Calculated properties

## AgIn3P2Te2 [P-4m2], Ge substituting for P, 25% Ge
GGA-PBEsol results
calculated gap between filled and empty levels: 0.000 eV

## Pb2Sn4S3Se3 [P2/m], Sb substituting for Sn (site 1 of 2), 1 in 8
GGA-PBEsol results
calculated gap between filled and empty levels: 0.000 eV

## monoclinic Cu2CdSnSeTe3 [#8], P substitutional on Te (PTe) (site 2 of 2), 16.7% P doping
r2SCAN meta-GGA results
calculated gap between filled and empty levels: 0.000 eV

## BaAuSb [P63/mmc], Y substituting for Ba, 1 in 8
WC results
calculated gap between filled and empty levels: 0.000 eV

## CdHg5STe5 [Cm], neutral Te vacancy (site 3 of 5), 36-atom cell
DFT-LDA results
calculated gap between filled and empty levels: 0.036 eV

## monoclinic MgPbSn2Te4 [#10], Al substitutional on Sn (AlSn) (site 1 of 2), 1 out of 8
r²SCAN+rVV10 results
calculated gap between filled and empty levels: 0.000 eV

## Cd7HgS7Se [R3m]
GGA-PBEsol results
calculated gap between filled and empty levels: 0.149 eV

## triclinic CuPbF6 [#2], neutral Pb antisite on the Cu site (PbCu), supercell of 32 atoms
r²SCAN0 results
calculated gap between filled and empty levels: 3.323 eV
net spin moment of the cell: 3 μB
largest spin moment on one atom: 0.892 μB

## NbTe4 [C2/c], In substituting for Nb, 1 in 6
GGA-PBEsol results
calculated gap between filled and empty levels: 0.000 eV

## trigonal BaMgAsH [#156], Ge substitutional on As (GeAs), 1 out of 9
DSH results
calculated gap between filled and empty levels: 1.366 eV
net spin moment of the cell: 1 μB
largest spin moment on one atom: 0.328 μB

## orthorhombic In6P2As3Sb [#25], neutral In vacancy (VIn) (site 2 of 4), supercell of 24 atoms
GGA-PBEsol results
calculated gap between filled and empty levels: 0.000 eV

## hexagonal CaMo6Te6 [#174], neutral Te vacancy (VTe) (site 1 of 2), supercell of 26 atoms
optB88-vdW results
calculated gap between filled and empty levels: 0.000 eV

## tetragonal lead diselenide [#140], Zr substitutional on Pb (ZrPb), 1 out of 8
revTPSS results
calculated gap between filled and empty levels: 0.000 eV

## zirconium monotelluride, nanosheet
HSE12s results
remark: doubtful
calculated gap between filled and empty levels: 0.076 eV

## pyrite-type lead(IV) oxide [#205], Cr substitutional on Pb (CrPb), 1 out of 8
B3LYP results
remark: doubtful: the moment doesn't fit the electron count, so bands are partly filled on this k-mesh
calculated gap between filled and empty levels: 0.000 eV
net spin moment of the cell: 1.75 μB
largest spin moment on one atom: 1.883 μB

## trigonal SbS [#164]
rev-vdW-DF2 results
calculated gap between filled and empty levels: 0.000 eV

## triclinic In5Al2Sb7 [#1], neutral In vacancy (VIn) (site 1 of 3), supercell of 28 atoms
DFT-LDA results
calculated gap between filled and empty levels: 0.000 eV

## triclinic ordered Ge3.5Si3.5C [#1], N substitutional on C (NC) (next to 4 Si), 1 out of 4
GGA-PBEsol results
calculated gap between filled and empty levels: 0.000 eV

## pilsenite (Bi4Te3), Pb substitutional on Bi (PbBi) (6-fold site), 1 out of 16
HSE06 hybrid DFT results
calculated gap between filled and empty levels: 0.000 eV

## rhombohedral ordered Cd0.6Hg0.4Se0.2Te0.8 [#160], Cl substitutional on Te (ClTe) (next to 1 Cd and 3 Hg), 1 out of 16
BEEF-vdW results
calculated gap between filled and empty levels: 0.000 eV

## SnGe5Se3Te3 [Cm], Bi substituting for Se (next to 6 Ge), 1 in 9
AM05 results
calculated gap between filled and empty levels: 0.000 eV

## Si [Ia-3], W substituting for Si, 1 in 64
HSE06 hybrid DFT results
remark: doubtful: a hybrid seldom loses a moment, so this one has probably kept a false state from its start
calculated gap between filled and empty levels: 0.167 eV
net spin moment of the cell: 0.000 μB
largest spin moment on one atom: 0.818 μB

## triclinic Sn2Ge5Se3Te4 [#1], neutral Se vacancy (VSe) (4-fold site), supercell of 28 atoms
r2SCAN meta-GGA results
calculated gap between filled and empty levels: 0.000 eV

## Na2In2SiS6 [Cc], B substituting for Si, 1 in 4
r2SCAN meta-GGA results
calculated gap between filled and empty levels: 0.901 eV